{"compound": "*CH₂ICHO → *CH₂ICO + *H over Ru(0001)", "method": "rev-vdW-DF2", "remark": "this method missed its lab check; a reactant or product has no intact minimum; further bonds break past the saddle", "activation barrier from the adsorbed reactant [eV]": 0.13, "energy of the transition state relative to the gas-phase reactant [eV]": -2.01}
{"compound": "MoO₂(C₂H₄)Br* → MoO₂Br* + C₂H₄* on Mo(110)", "method": "optB88-vdW//rev-vdW-DF2", "remark": "the same calculation in rev-vdW-DF2 missed its lab check", "activation barrier from the adsorbed reactant [eV]": 0.42}
{"compound": "dissociation of adsorbed Ta(CH₃O)(NH) to adsorbed Ta(CH₃O) and NH on N-terminated ε-TaN(10-11)", "method": "RPBE//rev-vdW-DF2", "remark": "the saddle has no imaginary mode on a rigid slab", "activation barrier from the adsorbed reactant [eV]": 0.87}
{"compound": "surface reaction cyclo[CH(SiH)CHCHCHCH]* → (C5H5)* + SiH* over the Ni/Si-terminated (111) plane of NiSi", "method": "rev-vdW-DF2", "remark": "this method missed its lab check", "activation barrier from the adsorbed reactant [eV]": 0.51}
{"compound": "the reaction SiCl3CH3* → CH3* + SiCl3* on Si-terminated tetragonal MoSi2(112)", "method": "RPBE//rev-vdW-DF2", "remark": "a lower path, on which other bonds change too, may exist; the reactant is unbound in this method, so this means little", "activation barrier from the adsorbed reactant [eV]": 1.96}
{"compound": "splitting of chemisorbed SiHF₂ into adsorbed SiHF and a fluorine adatom on Si-terminated C54-type TiSi₂(111)", "method": "optB88-vdW//rev-vdW-DF2", "remark": "the same calculation in rev-vdW-DF2 missed its lab check", "activation barrier from the adsorbed reactant [eV]": 0.40}
{"compound": "*CHCHCHCHCHCH → *CHCHCHCHCHC + *H over Co(0001)", "method": "optB88-vdW//rev-vdW-DF2", "remark": "the same calculation in rev-vdW-DF2 missed its lab check", "activation barrier from the adsorbed reactant [eV]": 0.49}
{"compound": "reaction Ni(tmeda)Cl* → NiCl* + tmeda* on Si-terminated NiSi2(111)", "system": "tmeda: tetramethylethylenediamine", "method": "RPBE//rev-vdW-DF2", "remark": "the barrier may be far too high, as the path may not begin at the reactant's lowest pose", "activation barrier from the adsorbed reactant [eV]": 0.75}
{"compound": "reaction Ir(acac)(CO)2* → Ir(CH3C(O)CC(CH3)O)(CO)2* + H* on Ir(111) precovered with 6.2 CH3 per nm²", "system": "1.61 nm² cell, acac: acetylacetonate", "method": "rev-vdW-DF2", "remark": "this method missed its lab check on clean surfaces' barriers; the barrier may be too high, as the path starts above the reactants' lowest state", "activation barrier from the adsorbed reactant [eV]": 1.86, "energy of the transition state relative to the gas-phase reactant [eV]": 0.16, "energy of the transition state less that on the clean surface, both relative to the gas [eV]": 2.12}
{"compound": "reaction AlH(N(CH3)3)* → AlH* + N(CH3)3* on Al-terminated θ-CuAl2(001)", "method": "optB88-vdW//rev-vdW-DF2", "remark": "the same calculation in rev-vdW-DF2 missed its lab check", "activation barrier from the adsorbed reactant [eV]": 0.52}
{"compound": "splitting of CH₃C(C)NCCHN* into CH₃C(C)NC* + HCN* on the mixed aluminum/cobalt-terminated CoAl(110) surface", "method": "optB88-vdW//rev-vdW-DF2", "remark": "the same calculation in rev-vdW-DF2 missed its lab check", "activation barrier from the adsorbed reactant [eV]": 1.38}
{"compound": "reaction Ti(NH3)CpCl3* → TiCpCl3* + NH3* on N/Ti-terminated TiN(100)", "method": "rev-vdW-DF2", "remark": "this method missed its lab check", "activation barrier from the adsorbed reactant [eV]": 0.28}
{"compound": "elementary step *Al(N(CH₃)₂) → *Al + *N(CH₃)₂ on the Al termination of RuAl(100)", "method": "r2SCAN+rVV10//rev-vdW-DF2", "remark": "the same calculation in rev-vdW-DF2 missed its lab check", "activation barrier from the adsorbed reactant [eV]": 1.13}
{"compound": "reaction Mo((CH3)3CNH)(NH2)* → Mo((CH3)3CNH2)(NH)* on Mo/N-terminated β-Mo2N(001)", "method": "RPBE//rev-vdW-DF2", "remark": "the program warned about an electronic state", "activation barrier from the adsorbed reactant [eV]": 1.74}
{"compound": "the reaction SiCl2N(C(CH3)(NCH3))(CH3)* → SiClN(C(CH3)(NCH3))(CH3)* + Cl* on Si-terminated MnP-type RhSi(011) (axes b < a < c)", "method": "rev-vdW-DF2", "remark": "this method missed its lab check", "activation barrier from the adsorbed reactant [eV]": 0.04}
{"compound": "the reaction CH2C* → CHC* + H* on Ru/Si-terminated CsCl-type RuSi(110)", "method": "r2SCAN+rVV10//rev-vdW-DF2", "remark": "the same calculation in rev-vdW-DF2 missed its lab check", "activation barrier from the adsorbed reactant [eV]": 1.44}